Crystal	Space group	System	Theory	Remark	Result
VAlY₂O₇	Cm	-	DFT (PBEsol)	-	atomic volume 13.9 Å^3/atom
Li2MoO4	Fd-3m	-	PET-OMAD-S (machine-learned potential)	without LO-TO splitting	maximum zone-center phonon frequency (no LO-TO splitting) 897 1/cm
SrAl2ZrO6	R32	-	vdW-DF-C09	doubtful	hole eff. mass (directional harmonic avg.) 1.944 m₀
NiS	P4₂/mmc	-	DFT (PBE)	-	lowest optical phonon frequency at Γ (imaginary shown as negative) 171.5 1/cm
ordered GaAs₀.₅Sb₀.₅	P-4m2	under 3 GPa pressure	DFT (PBE)	-	change in cell volume -4.527 %
Mn₃MoO₈	P2/m	(001) in-plane biaxial strain of -1%	SevenNet-l3i5 (machine-learned potential)	-	atomic volume 10.6 Å^3/atom
NbTi₄N₅	I4/m	+3% equibiaxial strain in (001), other strain components zero	DFT (r2SCAN)	-	density of states N(E) averaged over approximately EF ± 0.2 eV 0.397 states/eV per atom; energy relative to the unstrained structure 35.83 meV per atom; direction-averaged in-plane stress σip (positive for tension) 18.38 GPa
Ti2Mo2C3Si	P63/mmc	-0.8% biaxial strain in the (0001) plane	DFT (PBE)	-	a-axis lattice constant 3.050 Å; cell length c 22.96 Å; density ρ 6.314 g/cm³; mean distance to the closest neighbouring atom 2.193 Å; minimum first-shell coordination distance d_min of Ti 2.080 Å; first-shell Ti bond distance (max.) 2.080 Å